Simulation summary

Fe9O10 in P-1; r²SCAN+U; density: 5.55 g/cm³; energy above competing phases: 41 meV/atom
Cu2LaMg2 in C2/m; r2SCAN; density: 4.80 g/cm³; energy above competing phases: 13 meV/atom; cohesive energy: 3.18 eV/atom; states at Fermi level: 0.49 per eV per atom
Co3RuY3 in Cmcm; r2SCAN; density: 6.78 g/cm³; energy above competing phases: 63 meV/atom; cohesive energy: 4.85 eV/atom; states at Fermi level: 0.62 per eV per atom
Co2Ge3Sm3 in Cmcm; PBEsol; density: 8.46 g/cm³; energy above competing phases: 32 meV/atom; states at Fermi level: 0.73 per eV per atom
C4Ti3W in R-3m; r2SCAN; density: 7.67 g/cm³; energy above competing phases: 57 meV/atom; cohesive energy: 7.31 eV/atom; states at Fermi level: 0.23 per eV per atom
Ag2Se4ThTl2 in C2/m; r2SCAN; density: 7.91 g/cm³; energy above competing phases: -18 meV/atom; cohesive energy: 3.82 eV/atom
ordered NiSn0.5Ge0.5 in Pbcm; r2SCAN; density: 8.44 g/cm³; energy above competing phases: 16 meV/atom; cohesive energy: 4.33 eV/atom; states at Fermi level: 0.49 per eV per atom
Bi2O2(SO4) in C2/c; r2SCAN; density: 7.68 g/cm³; energy above competing phases: -44 meV/atom; cohesive energy: 4.21 eV/atom
AsGaY2 in Cmcm; PBEsol; density: 5.65 g/cm³; energy above competing phases: 11 meV/atom; states at Fermi level: 0.49 per eV per atom
GeInS3 in P-31m; r2SCAN; density: 3.98 g/cm³; energy above competing phases: 7 meV/atom; cohesive energy: 3.59 eV/atom
In2K2O6Pb in C2/m; r2SCAN; density: 5.74 g/cm³; energy above competing phases: -11 meV/atom; cohesive energy: 4.02 eV/atom
Ge5Ru3Sm2 in Ibam; r²SCAN+rVV10; density: 9.08 g/cm³; energy above competing phases: -36 meV/atom; states at Fermi level: 0.15 per eV per atom
Al6Ge5 in R-3c; r2SCAN; density: 3.95 g/cm³; energy above competing phases: 45 meV/atom; cohesive energy: 3.68 eV/atom
In2S2Te in R3m; r²SCAN+rVV10; density: 5.15 g/cm³; energy above competing phases: 64 meV/atom; cohesive energy: 3.38 eV/atom
high-temperature monoclinic bismuth phosphate; r2SCAN; density: 6.19 g/cm³; energy above competing phases: -90 meV/atom; cohesive energy: 4.93 eV/atom [expt.: density 6.323 g/cm³]
I2SnSr3 in Immm; r2SCAN; density: 4.30 g/cm³; energy above competing phases: 21 meV/atom; cohesive energy: 3.20 eV/atom
Fe4ScSi2 in Pnnm; r2SCAN; density: 5.84 g/cm³; energy above competing phases: 21 meV/atom; cohesive energy: 4.96 eV/atom; states at Fermi level: 0.49 per eV per atom
Sr2CuSi in R3m; r2SCAN; density: 3.48 g/cm³; energy above competing phases: 4 meV/atom; cohesive energy: 3.39 eV/atom; states at Fermi level: 0.70 per eV per atom
Al2CTe in I-42d; r2SCAN; density: 4.31 g/cm³; energy above competing phases: 103 meV/atom; cohesive energy: 4.53 eV/atom
Ag2ZnSnTe4 in I-4; r²SCAN+rVV10; density: 5.98 g/cm³; energy above competing phases: 18 meV/atom; cohesive energy: 2.92 eV/atom
ordered ZnSnSb1.5P0.5 in C2; r²SCAN+rVV10; density: 5.54 g/cm³; energy above competing phases: 21 meV/atom; cohesive energy: 2.89 eV/atom
Zr2Zn2Al in P4/mbm; r2SCAN; density: 6.24 g/cm³; energy above competing phases: 41 meV/atom; cohesive energy: 3.99 eV/atom; states at Fermi level: 0.56 per eV per atom
Ge2Mn2Y in I4/mmm; r2SCAN; density: 6.30 g/cm³; cohesive energy: 4.26 eV/atom [expt.: density 6.63 g/cm³ (ThCr2Si2 type, powder, 293 K, from lattice constants, neutron diffraction)]
CsSc5Se8 in C2/m; r2SCAN; density: 4.48 g/cm³; energy above competing phases: -9 meV/atom; cohesive energy: 4.90 eV/atom
η-manganese(II) nitride in I4/mmm; r2SCAN; density: 6.05 g/cm³; energy above competing phases: -47 meV/atom; cohesive energy: 4.44 eV/atom; states at Fermi level: 0.28 per eV per atom
PbSnTe2 in P4/mmm; r²SCAN+rVV10; density: 7.31 g/cm³; energy above competing phases: 8 meV/atom; cohesive energy: 3.27 eV/atom
Cl6NbV in P-31m; r²SCAN+U+rVV10; density: 3.02 g/cm³; energy above competing phases: 41 meV/atom
AuGeSc in P63mc; LDA; density: 9.85 g/cm³; energy above competing phases: -43 meV/atom; states at Fermi level: 0.21 per eV per atom
C8TaTi7 in Fm-3m; r2SCAN; density: 6.19 g/cm³; energy above competing phases: -2 meV/atom; cohesive energy: 7.33 eV/atom; states at Fermi level: 0.17 per eV per atom
Ba3SiS5 in Pnma; r2SCAN; density: 4.04 g/cm³; energy above competing phases: -10 meV/atom; cohesive energy: 4.86 eV/atom [expt.: density 4.04 g/cm³ (X-ray diffraction)]
Ni7Pd in Fm-3m; r2SCAN; density: 9.60 g/cm³; energy above competing phases: 41 meV/atom; cohesive energy: 4.55 eV/atom; states at Fermi level: 1.27 per eV per atom
Re3Ti in Immm; r2SCAN; density: 16.99 g/cm³; energy above competing phases: 56 meV/atom; cohesive energy: 7.11 eV/atom; states at Fermi level: 0.61 per eV per atom